Computed values

MACE-MPA-0 (machine-learned potential) run on VAlB4 in Pmmm finished: shear modulus (Hill average) = 150.9 GPa, Young's modulus (Hill average) = 386.9 GPa